Q: What does HSE06 hybrid DFT give for Hf$_5$ZrO$_6$ (No. 174)?
A: The mixing enthalpy with respect to P$\bar{6}$2m ZrO and P$\bar{6}$2m HfO is -4.260 meV per atom.